{"compound": "barium indium oxide Ba₆In₂O", "space_group": "No. 14", "system": "neutral nitrogen interstitial, 36 atoms per supercell, pure elements as reference", "method": "r2SCAN", "formation energy E_f [eV]": -2.13}
{"compound": "Hf2V3Rh", "space_group": "R-3m", "system": "neutral Hf-on-V antisite, 24-atom cell, from the pure elements", "method": "r2SCAN+SOC", "remark": "doubtful: it includes the strain energy of another functional's geometry", "formation energy E_f [eV]": 0.78}
{"compound": "Al1 Ga3 N2 Sb2", "space_group": "No. 1", "system": "neutral antimony-on-gallium antisite defect (site 6 of 6), 32 atoms per supercell, pure elements as reference", "method": "HSE06", "remark": "doubtful: it includes the strain energy of another functional's geometry", "formation energy E_f [eV]": 2.08}
{"compound": "Al3 B1 N2 P2", "space_group": "No. 156", "system": "neutral hydrogen interstitial, 32 atoms per supercell, pure elements as reference", "method": "MACE-MPA-0 (machine-learned potential)", "formation energy E_f [eV]": 0.58}
{"compound": "Ga3PAs2", "space_group": "C2221", "system": "neutral P-on-As antisite (site 2 of 2), 24-atom cell, from the pure elements", "method": "PBEsol", "formation energy E_f [eV]": -0.14}
{"compound": "ZrNbGe2Sb2", "space_group": "P4mm", "system": "neutral C interstitial, 24-atom cell, from the pure elements", "method": "OFR2", "remark": "doubtful: it includes the strain energy of another functional's geometry", "formation energy E_f [eV]": 2.11}
{"compound": "RhPd4", "space_group": "R-3m", "system": "neutral Pd vacancy (next to 9 Pd and 3 Rh), 35-atom cell, Pd-rich", "method": "HSE06", "remark": "doubtful: it includes the strain energy of another functional's geometry", "formation energy E_f [eV]": 1.26}
{"compound": "scandium indium oxide Sc₆In₂O", "space_group": "No. 225", "system": "neutral oxygen-site vacancy, 36 atoms per supercell, pure elements as reference", "method": "PBEsol", "formation energy E_f [eV]": 6.37}
{"compound": "Ca₂InBi₅ intermetallic", "space_group": "No. 139", "system": "neutral interstitial indium, 32 atoms per supercell, pure elements as reference", "method": "GAM", "remark": "doubtful: it includes the strain energy of another functional's geometry", "formation energy E_f [eV]": 3.34}
{"compound": "Hf₃PtCu₂Zn₃ intermetallic", "space_group": "No. 157", "system": "neutral carbon interstitial, 27 atoms per supercell, pure elements as reference", "method": "r2SCAN+D3(BJ)", "remark": "doubtful: it includes the strain energy of another functional's geometry", "formation energy E_f [eV]": -0.04}
{"compound": "hafnium tantalum niobium nitride Hf₂TaNb₃N₆", "space_group": "No. 156", "system": "neutral hafnium-site vacancy (site 1 of 2), 48 atoms per supercell, pure elements as reference", "method": "PBEsol", "formation energy E_f [eV]": 2.82}
{"compound": "ScIr2NiB", "space_group": "P4/mmm", "system": "neutral B vacancy, 30-atom cell, from the pure elements", "method": "r2SCAN+rVV10", "remark": "doubtful: it includes the strain energy of another functional's geometry", "formation energy E_f [eV]": 0.61}
{"compound": "Ca₂Au₃Sn₂ intermetallic", "space_group": "No. 12", "system": "neutral calcium-on-gold antisite defect (3-fold site), 42 atoms per supercell, pure elements as reference", "method": "r2SCAN", "formation energy E_f [eV]": 0.87}
{"compound": "indium gallium aluminum nitride InGa₆AlN₈", "space_group": "No. 115", "system": "neutral aluminum-on-gallium antisite defect (site 1 of 2), 32 atoms per supercell, pure elements as reference", "method": "r2SCAN", "formation energy E_f [eV]": -1.96}
{"compound": "S2 Si1 Te3 Y6", "space_group": "No. 12", "system": "neutral sulfur-site vacancy, 36 atoms per supercell, pure elements as reference", "method": "PBEsol", "formation energy E_f [eV]": 4.83}
{"compound": "indium gallium aluminum antimonide In₄Ga₃AlSb₈", "space_group": "No. 6", "system": "neutral indium-on-gallium antisite defect (site 2 of 3), 32 atoms per supercell, pure elements as reference", "method": "PBEsol", "formation energy E_f [eV]": 0.12}
{"compound": "Ag4Cu3", "space_group": "R3m", "system": "neutral Ag interstitial, 28-atom cell, Ag-rich", "method": "LDA", "remark": "doubtful: it includes the strain energy of another functional's geometry", "formation energy E_f [eV]": 1.11}
{"compound": "Se1 Sn4 Te3", "space_group": "No. 13", "system": "neutral tellurium-on-selenium antisite defect, 32 atoms per supercell, pure elements as reference", "method": "LDA", "remark": "doubtful: it includes the strain energy of another functional's geometry", "formation energy E_f [eV]": 0.10}
{"compound": "BaCuAs", "space_group": "P63/mmc", "system": "neutral Cu vacancy, 24-atom cell, from the pure elements", "method": "r2SCAN", "formation energy E_f [eV]": 0.40}
{"compound": "Ti2Nb8Ge3Si3", "space_group": "P1", "system": "neutral Ti-on-Si antisite (site 1 of 2), 32-atom cell, from the pure elements", "method": "r2SCAN", "formation energy E_f [eV]": 2.49}
{"compound": "magnesium iridium silicide Mg₂IrSi₂", "space_group": "No. 127", "system": "neutral iridium-site vacancy, 40 atoms per supercell, pure elements as reference", "method": "HSE06", "remark": "doubtful: it includes the strain energy of another functional's geometry", "formation energy E_f [eV]": 4.67}
{"compound": "TaIr₂Cu intermetallic", "space_group": "No. 139", "system": "neutral copper-site vacancy, 32 atoms per supercell, pure elements as reference", "method": "PBEsol", "formation energy E_f [eV]": 1.75}
{"compound": "Ba₆Sr₂Pd intermetallic", "space_group": "No. 225", "system": "neutral strontium-on-barium antisite defect, 36 atoms per supercell, pure elements as reference", "method": "HSE06", "remark": "doubtful: it includes the strain energy of another functional's geometry", "formation energy E_f [eV]": 0.03}
{"compound": "Cu1 Np1 O1 P1", "space_group": "No. 129", "system": "neutral oxygen-site vacancy, 32 atoms per supercell, pure elements as reference", "method": "MACE-MPA-0 (machine-learned potential)", "formation energy E_f [eV]": 5.01}
{"compound": "lithium strontium tantalum oxide LiSr₃TaO₆", "space_group": "No. 167", "system": "neutral tantalum-site vacancy, 44 atoms per supercell, pure elements as reference", "method": "HSE06", "remark": "doubtful: it includes the strain energy of another functional's geometry", "formation energy E_f [eV]": 18.42}
{"compound": "In4Ga2Te3Se3", "space_group": "P3m1", "system": "neutral Se vacancy (site 3 of 3), 36-atom cell, from the pure elements", "method": "PET-OMat-S+D3(BJ) (machine-learned potential)", "formation energy E_f [eV]": 2.42}
{"compound": "Hg2 S1 Te2 Zn1", "space_group": "No. 8", "system": "neutral mercury-site vacancy (site 1 of 4), 36 atoms per supercell, pure elements as reference", "method": "r2SCAN", "remark": "doubtful: it includes the strain energy of another functional's geometry", "formation energy E_f [eV]": 0.61}
{"compound": "scandium hafnium boride Sc₂HfB₆", "space_group": "No. 191", "system": "neutral boron-site vacancy, 27 atoms per supercell, pure elements as reference", "method": "WC", "remark": "doubtful: it includes the strain energy of another functional's geometry", "formation energy E_f [eV]": 3.95}
{"compound": "Mg₃ZrPd₄ intermetallic", "space_group": "No. 123", "system": "neutral palladium-on-magnesium antisite defect (8-fold site), 32 atoms per supercell, pure elements as reference", "method": "revTPSS", "remark": "doubtful: it includes the strain energy of another functional's geometry", "formation energy E_f [eV]": 0.90}
{"compound": "As5 Ga7 Sb2", "space_group": "No. 1", "system": "neutral arsenic-on-antimony antisite defect (site 2 of 2), 28 atoms per supercell, pure elements as reference", "method": "r2SCAN+D3(BJ)-ATM", "formation energy E_f [eV]": -0.55}
{"compound": "Ge1 Sn4 Te5", "space_group": "No. 12", "system": "neutral lithium interstitial, 30 atoms per supercell, pure elements as reference", "method": "PBEsol", "formation energy E_f [eV]": -0.27}
{"compound": "magnesium zinc sulfide MgZn₂S₃", "space_group": "No. 119", "system": "neutral copper interstitial, 30 atoms per supercell, pure elements as reference", "method": "PET-MAD-S 1.6 (machine-learned potential)", "formation energy E_f [eV]": 1.79}